Calculations on fcc Pd(110) on top of cubic CdTe(110) with r²SCAN+rVV10 (remark: this method failed a lab check: work of separation) yield a work of separation W_sep of 2.30 J m⁻².